Be$_2$SSe$_4$Zn$_3$ (R3m) | DFT-PBEsol | frequency of the lowest Γ-point optical mode (negative values denote imaginary frequencies): 42.42 cm^-1 | relative permittivity ε$_r$ (electronic contribution, averaged over directions): 6.574 | direction-averaged n(0): 2.564 | birefringence Δn (n$_e$ − n$_o$): 0.016
Pt$_5$W (P$\bar{6}$2m), uniaxial strain ε = +2% along [1$\bar{1}$00] | EAM (force field) | frequency of the lowest Γ-point optical mode (negative values denote imaginary frequencies): 47.41 cm^-1